Calculated properties

Task: estimate the PBEsol result for the (100) surface of Hf2PdCu2 in P4/mbm (10.2 Å film).
Answer: work function φ 3.79 eV

Task: estimate the HSE06 result for the (001) surface of YGe in I41/amd (21.3 Å film).
Answer: work function φ 2.58 eV

Task: estimate the r2SCAN+rVV10 result for a nanosheet of TiSnSe2Te2 in P2/m (2-layer).
Answer: work function φ 5.49 eV

Task: estimate the HSE06 result for a (110) thin film of MgPd2Cu (roughly 11 angstroms thick).
Answer: work function φ 4.13 eV

Task: estimate the r2SCAN result for Cu4Zn4Al (110) in I4/mmm (11.0-Å-thick slab).
Answer: work function φ 4.44 eV

Task: estimate the optB88-vdW result for Ti2VO6 (100) in Pnnm (9.3-Å-thick slab).
Answer: work function φ 5.35 eV

Q: What does r2SCAN+SOC give for MgPtPdAl (110) in F-43m (13.1-Å-thick slab)?
A: The work function φ is 4.50 eV.

Q: What does r2SCAN+rVV10 give for Ca2MgRh3 (10-10) in P6_3/mmc (9.5-Å-thick slab)?
A: The work function φ is 3.05 eV.

Q: What does HSE06 give for a (001) film of Zr4NbC4 (about 9 Å thick (on the ordered crystal's own axes), with Ge for the outermost C) (remark: doubtful: this k-mesh is coarse for a metal)?
A: The work function φ is 4.46 eV.

Task: estimate the HSE06 result for Nb6Ru7 (10-11) in R-3m (4.4-Å-thick slab).
Answer: work function φ 3.95 eV

Task: estimate the r2SCAN result for HfPdCuGa (110) in F-43m (4.4-Å-thick slab).
Answer: work function φ 4.20 eV

Task: estimate the PBEsol result for the (100) surface of WRu3 in I4/mmm (7.6 Å film).
Answer: work function φ 4.78 eV